amorphous gallium zinc oxide with an atomic Ga:Zn ratio of 1:1, O atom (bonded to 1 Ga and 3 Zn at 1.91 to 2.19 Å), defect-free, quenched sample 2 / HSE06 on r²SCAN geometries (remark: such values missed their lab check; a learned potential made the glass) / C_Q(¹⁷O) 4.79 MHz
amorphous InGaZnO4 of low density (4.75 g/cm³), O atom (neighbours Zn at 1.94 Å (which has 4 O), In at 2.03 Å (5 O), In at 2.08 Å (3 O); 3.32 Å from the defect) at interstitial H (charge -1; as H on metal; nearest metals In at 1.7 Å, Zn at 2.8 Å, Ga at 3.6 Å and Ga at 3.8 Å) / LAK on r²SCAN geometries (remark: such values missed their lab check; a learned potential made the glass; usually not the lowest form at this charge) / C_Q(¹⁷O) 4.52 MHz / ηQ 0.34
amorphous In-Zn oxide (In:Zn = 1:2), O atom (bonded to 1 In and 3 Zn at 1.99 to 2.33 Å), defect-free, quenched sample 1 / LAK on r²SCAN geometries (remark: such values missed their lab check; a learned potential made the glass) / C_Q(¹⁷O) -2.42 MHz
amorphous gallium zinc oxide with an atomic Ga:Zn ratio of 1:2, O atom (bonded to 2 Ga and 2 Zn at 1.86 to 2.15 Å), defect-free, quenched sample 2 / r2SCAN (remark: such values missed their lab check; a learned potential made the glass) / C_Q(¹⁷O) 3.51 MHz / ηQ 0.14
amorphous phase of In-Ga-Zn-O with 2:1:1 cation stoichiometry, O atom (bonded to 2 In and 2 Zn at 2.04 to 2.21 Å), defect-free, quenched sample 6 / HSE06 on r²SCAN geometries (remark: such values missed their lab check; a learned potential made the glass; the sign means little, as η is near 1) / C_Q(¹⁷O) -1.40 MHz
amorphous phase of In-Ga-Zn-O with 4:2:3 cation stoichiometry, O atom (bonded to 2 In, 1 Ga and 1 Zn; to 2 In and 1 Zn without the defect; 2.49 Å from the defect) at interstitial H (charge -1; as H on metal; nearest metals In at 1.8 Å, In at 2.1 Å, Zn at 2.5 Å, Ga at 2.5 Å and Zn at 3.2 Å) / HSE06 on r²SCAN geometries (remark: such values missed their lab check; a learned potential made the glass; usually not the lowest form at this charge) / C_Q(¹⁷O) -2.02 MHz
amorphous Ga-Zn oxide (Ga:Zn = 2:1), O atom (bonded to 2 Ga and 1 Zn; 2.89 Å from the defect) at interstitial H (charge -1; as H on metal; nearest metals Ga at 1.6 Å, Ga at 2.1 Å, Ga at 2.9 Å, Zn at 3.1 Å and Zn at 3.2 Å) / r2SCAN (remark: such values missed their lab check; a learned potential made the glass; usually not the lowest form at this charge; includes a lasting rearrangement of the glass; the sign means little, as η is near 1) / C_Q(¹⁷O) -4.20 MHz / ηQ 0.96
amorphous phase of In-Ga-Zn-O with 2:1:2 cation stoichiometry, O atom (bonded to 2 In and 2 Zn; 2.79 Å from the defect) at an O vacancy holding one H (charge -1; as H on metal; the missing O was bonded to 2 Ga and 1 Zn; nearest metals Zn at 1.7 Å, Ga at 1.8 Å, Ga at 2.6 Å, Zn at 2.9 Å and In at 3.2 Å) / LAK on r²SCAN geometries (remark: such values missed their lab check; a learned potential made the glass; it may ionize in a larger cell; metals trap two of the electrons, and in HSE06 such forms are almost never as stable as charge +1; includes a lasting rearrangement of the glass) / C_Q(¹⁷O) -1.75 MHz
amorphous phase of In-Ga-Zn-O with 2:2:1 cation stoichiometry, O atom (bonded to 1 In and 2 Ga at 1.86 to 2.12 Å), defect-free, quenched sample 8 / LAK on r²SCAN geometries (remark: such values missed their lab check; a learned potential made the glass) / C_Q(¹⁷O) 4.20 MHz
amorphous In-Ga-Zn oxide (In:Ga:Zn = 5:1:3), O atom (bonded to 1 In, 1 Ga and 1 Zn at 1.84 to 2.18 Å), defect-free, quenched sample 4 / r²SCAN with semicore states (remark: such values missed their lab check; a learned potential made the glass) / C_Q(¹⁷O) 5.48 MHz
amorphous In-Ga oxide (In:Ga = 3:1), O atom (bonded to 2 In and 1 Ga; 3.16 Å from the defect) at an O vacancy (charge 0; the missing O was bonded to 4 In; nearest metals In at 1.8 Å, In at 2.2 Å, In at 2.3 Å, In at 2.4 Å and Ga at 3.6 Å) / HSE06 on r²SCAN geometries (remark: such values missed their lab check; a learned potential made the glass) / C_Q(¹⁷O) 5.82 MHz
amorphous phase of In-Ga-Zn-O with 1:1:4 cation stoichiometry, O atom (bonded to 1 Ga and 3 Zn at 1.81 to 2.23 Å), defect-free, quenched sample 1 / r2SCAN (remark: such values missed their lab check; a learned potential made the glass) / C_Q(¹⁷O) -2.26 MHz / ηQ 0.85